Q: What does r²SCAN give for orthorhombic lanthanum rhodium antimonide (La3Rh6Sb5) [Pmmn]?
A: The net magnetization is 0.00 Bohr magnetons per atom.

Q: What does r²SCAN give for the (113) surface of ScPd5As [P4/mmm]?
A: The specific surface energy is 1.47 J m-2.

Task: estimate the r²SCAN+rVV10 result for rhombohedral (PH4)Br·3HF [R3].
Answer: net magnetization 0.00 Bohr magnetons per atom

Task: estimate the a sum over the Fermi surface (r²SCAN on LDA's structure, without spin-orbit coupling) result for Hg2TeF5 [Cm].
Answer: root-mean-square Fermi speed ⟨v_F²⟩^(1/2) 8.48 10⁵ m/s, resistivity × mean free path (ρλ) 86.1 10⁻¹⁶ Ω m², minimum ρλ over the transport axes 49.5 10⁻¹⁶ Ω m² and net transport spin polarization along the majority-spin direction 0.00 %

Task: estimate the r²SCAN result for cubic Er-Zr-Ru compound ErZr3Ru4(110) surface [Im-3m].
Answer: specific surface energy 2.23 J m-2

Task: estimate the r²SCAN result for trigonal copper telluride (Cu5Te4) [P3m1].
Answer: net transport spin polarization along the majority-spin direction 0.00 %, smallest unscreened plasma frequency for any polarisation direction 1.91 eV, maximum plasma frequency over all directions 3.30 eV, resistivity × mean free path (ρλ) 32.8 10⁻¹⁶ Ω m², minimum ρλ over the transport axes 26.0 10⁻¹⁶ Ω m² and highest ρλ among the transport axes 68.5 10⁻¹⁶ Ω m²

Task: estimate the r²SCAN+rVV10 result for tetragonal zinc zirconium telluride (ZnZrTe) [P4/nmm].
Answer: formation energy from the elements -0.51 eV atom⁻¹

Task: estimate the r²SCAN result for tetragonal Sc-Ti-Pd compound ScTiPd3 [I4mm].
Answer: formation energy from the elements -0.75 eV atom⁻¹

Task: estimate the G0W0@r²SCAN result for triclinic zinc tantalum oxide (ZnTaO3) [P-1].
Answer: minimum vertical gap from one-shot GW before the excitonic correction 3.33 eV

Q: What does r²SCAN give for monoclinic palladium tin oxide (Pd3SnO8) [P2/m] (temperature: 300)?
A: The lattice thermal conductivity along the most conductive direction at 300 K (BTE, r2SCAN) is 92.14 W/m-K, the Tr(κ_L)/3 of the isotopically pure material at 300 K (BTE, r2SCAN functional) is 44.91 W/m-K, the four-phonon scattering rate of heat-carrying phonons normalized to their total rate at 300 K (Boltzmann equation, r2SCAN functional) is 4.3 %, the Λ_50 at 300 K (phonon BTE, r2SCAN) is 86.6 nm, the r2SCAN phonon thermal conductivity in the a direction at 300 K from Boltzmann transport theory is 6.18 W/m-K and the BTE-calculated b-direction phonon thermal conductivity κ_ph at 300 K in r2SCAN is 92.14 W/m-K.

Task: estimate the r²SCAN result for Sr21La6O26 [I4/mmm].
Answer: variation of reflectance R with polarisation at 555 nm 10 points

Task: estimate the HSE06+D3 result for monoclinic CuC2H6SeCl [P2_1/c].
Answer: net magnetization 0.00 Bohr magnetons per atom

Task: estimate the r²SCAN result for cubic Ta-In-Sn compound Ta6InSn [Pm-3].
Answer: density 14.73 g/cm3, energy relative to the most stable decomposition products 71 meV per atom, crystal binding energy relative to isolated atoms 6.68 eV atom⁻¹ and total DOS at the Fermi energy 1.54 per eV per atom

Task: estimate the HSE06 result for trigonal GaAsHI [P3m1].
Answer: theoretical lowest direct bandgap 1.07 eV and theoretical band gap with SOC 0.74 eV

Q: What does r²SCAN give for trigonal iron beryllium silicide (Fe2BeSi3) [P-3m1]?
A: The density is 5.60 g/cm3, the crystal binding energy relative to isolated atoms is 4.50 eV atom⁻¹ and the total DOS at the Fermi energy is 0.084 per eV per atom.

Task: estimate the r²SCAN, harmonic result for tetragonal hafnium niobium nitride (Hf4NbN5) [I4/m].
Answer: lowest optical phonon frequency ω_opt(Γ) in r2SCAN (< 0 if imaginary) 79 cm-1, r2SCAN frequency of the highest-lying Γ phonon before the LO-TO correction 568 cm-1, r2SCAN minimum phonon frequency ω_min over cell-doubling modes (< 0 if imaginary) 68 cm-1, r2SCAN most negative phonon frequency (0 if no imaginary modes) -32 cm-1 and maximum phonon wavenumber at the r2SCAN level 577 cm-1

Q: What does PBEsol, with HSE06's band energies give for tetragonal indium gallium aluminum phosphide (In2GaAlP4) [I-42m] (carriers: electrons)?
A: The best-axis electron mobility from a full-matrix-element calculation is 1500 cm² V⁻¹ s⁻¹, the ab-plane electron mobility μ_e for tetragonal, trigonal or hexagonal symmetry is 1500 cm² V⁻¹ s⁻¹, the electron mobility along the c axis of a tetragonal, trigonal or hexagonal crystal is 960 cm² V⁻¹ s⁻¹, the μ(m*_DOS/m_0)^(3/2) for electrons is 120 cm² V⁻¹ s⁻¹, the τ_m (electrons) is 150 fs and the thermopower magnitude at an electron density of 10¹⁸ cm⁻³ from the same model is 250 uV/K.

Task: estimate the HSE06 result for orthorhombic zinc manganese sulfide (ZnMnS2) [Pmc2_1].
Answer: phonon MFP at 50% of cumulative κ_L at 300 K from the HSE06 Boltzmann transport equation 259.8 nm and relative weight of the four-phonon channel in the scattering of phonons that carry heat, from HSE06-based Boltzmann transport at 300 K 20.0 %

Task: estimate the r²SCAN result for trigonal Mn-Co-Ni compound Mn3CoNi2(11-20) surface [P-3m1].
Answer: WF 4.45 eV

Task: estimate the r²SCAN result for paraelectric lithium tantalate(01-18) surface.
Answer: specific surface energy 1.23 J m-2

Task: estimate the r²SCAN result for the (011) facet of triclinic lead rhenium oxide (Pb2Re2O9) [P-1].
Answer: specific surface energy 0.11 J m-2

Q: What does r²SCAN give for NbGe2 [Pnma]?
A: The formation energy from the elements is -0.25 eV atom⁻¹.
In experiments on NbGe2 (hexagonal, P6222), the formation enthalpy is -87.1 kJ/mol (298 K, derived from disproportionation temperature and thermodynamic data).

Task: estimate the a fit to the RPA's screening (on r²SCAN's bands) result for RbAsCl6 [F-43m].
Answer: range-separation parameter μ 1.24 Å⁻¹

Task: estimate the r²SCAN+U result for Zn3Mn5O8 [P-4].
Answer: G 30 GPa and E-modulus 84 GPa

Task: estimate the r²SCAN+U result for rhombohedral GaCr(BO3)2 [R-3].
Answer: density 4.61 g/cm3 and energy relative to the most stable decomposition products 0 meV per atom

Q: What does full matrix elements in PBEsol, on HSE06's bands give for rhombohedral cesium rhodium telluride (CsRhTe2) [R-3m] (carriers: electrons)?
A: The mobility of electrons from a full-matrix-element calculation is 930 cm² V⁻¹ s⁻¹.

Task: estimate the r²SCAN result for orthorhombic Ta2Mo4C3N3 [Amm2].
Answer: formation energy from the elements -0.64 eV atom⁻¹

Q: What does r²SCAN give for tetragonal lutetium scandium aluminum oxide (Lu2ScAl5O12) [I4_1/acd]?
A: The mean atomic volume is 10.3 Å³/atom.

Task: estimate the Boltzmann equation in r²SCAN result for YBe2VN4 [I-42m] (temperature: 300).
Answer: average phonon linewidth-to-frequency ratio at 300 K from the Boltzmann transport equation with r2SCAN 9.71 %

Q: What does r²SCAN+rVV10 give for triclinic Tc2Se3S [P-1]?
A: The density is 6.38 g/cm3, the energy relative to the most stable decomposition products is 31 meV per atom and the crystal binding energy relative to isolated atoms is 4.69 eV atom⁻¹.

Task: estimate the r²SCANh result for Ti3O3F6·H2O [Cmm2].
Answer: theoretical lowest direct bandgap 3.82 eV, density 2.91 g/cm3 and energy relative to the most stable decomposition products 100 meV per atom

Task: estimate the HSE06 result for ThHf3Zr4TeS23 [Pm] (carriers: holes).
Answer: smallest principal hole effective mass (HSE06) 0.19 m₀, assured valence-band density of states effective mass at the HSE06 level 1.33 m₀, p-type Fermi surface complexity factor calculated with the HSE06 hybrid functional 3.9, assured N_v*K* for holes (HSE06) 3.9 and minimum vertical separation between the two highest valence bands near the VBM (HSE06) 0.82 eV